DFT results

According to r2SCAN, a configurationally random alloy of Gd₀.₅Dy₁.₅O₃ (Ia3̄) has a heat of formation of -3.9 eV atom⁻¹.